{"formula": "fluorinated monoclinic HfO2(-111), with 18.3 F per nm²", "case": "reaction HfH* + F* + H2(g) → HfH2* + HF(g) at a top Hf atom (originally bonded to 6 F; already out on the surface, 6.3 Å from its lattice site), in a rebuilt form of the surface, 1.31 nm² cell", "xc": "HSE06-D3(BJ)//r2SCAN+rVV10", "remark": "not checked against measurements; includes a rearrangement of the surface; the surface has many rebuilt forms, and lower ones may exist; the surface is metastable, as it has a lower form", "reaction energy ΔE for taking up the ligand [eV]": 1.94}